Computed values

formula	space group	system	method	remark	result
HfPdCuIn	F-43m	-	r2SCAN meta-GGA	-	E_f -0.49 eV atom⁻¹
SrCdOTe	P63mc	-	DFT (PBEsol)	-	m_e* 0.17 m0
GaBNAs	No. 187	+0.5% biaxial strain in the (0001) plane	DFT-LDA	-	E(ε) − E(0) 1.279 meV/atom; mean in-plane stress σ_∥ (positive = tensile) 2.618 GPa
intermetallic MoCuNi₂	No. 119	-	DFT (PBEsol)	-	DOS within ~0.2 eV of E_F 1.030 states/eV per atom; mean Fermi velocity ⟨v_F⟩ 2.170 10⁵ m/s; VRH shear modulus G 66.07 GPa; E_Hill 181.4 GPa; stiffness matrix element C11 297.9 GPa; stiffness matrix element C12 206.4 GPa
SnTl₂Se₂O₈	No. 166	-	SevenNet-l3i5 (machine-learned potential)	-	stiffness matrix element C44 3.91 GPa; Poisson's ratio (Hill) 0.423; longitudinal sound speed in the polycrystalline material 1.915 km/s; transverse sound velocity v_t of the polycrystalline aggregate 0.699 km/s; θ_D from elastic constants 90.50 K
manganese iron silicide (Mn₂FeSi)	No. 123	-	PBEsol+DMFT	-	largest persistent d-electron local moment in the paramagnet 1.958 μB; largest instantaneous d-shell magnetic moment 2.353 μB
intermetallic Be₄IrIn	No. 216	on the lattice of Be4IrAl	CAM-B3LYP	-	calculated energy band gap 2.76 eV
ordered Ga₀.₈Al₀.₂P₀.₆As₀.₄	No. 160	-	PET-MAD-S 1.6 (machine-learned potential)	-	E_f -0.52 eV atom⁻¹
Au2CuVTe4	P-42m	-	PET-MAD-S 1.6 (machine-learned potential)	-	B_0 35 GPa
Cu2ZnSiS2Te2	C2	-	DFT (PBEsol)	doubtful	average ε_∞ 10.56; polarization-averaged long-wavelength refractive index 3.250
rhombohedral nickel trifluoride	No. 167	-	WC	-	calculated energy band gap 0.00 eV
strontium thioaluminate	No. 97	-	DFT (PBEsol)	-	polarization-averaged long-wavelength refractive index 2.202; double refraction (n_e − n_o) 0.122